Computed values

crystal  method  remark  reaction energy (each species adsorbed separately) [eV]
the reaction Mo(NH2)F* → Mo(NH2)* + F* on Mo/N-terminated β-Mo2N(001)  optB88-vdW//rev-vdW-DF2  this method puts whole depositions too far uphill  0.83
the reaction CH3C(CH2)CH3* + O* → CH3C(CH2)CH2* + OH* on Mo(111)  RPBE//rev-vdW-DF2  not checked against measurements  0.00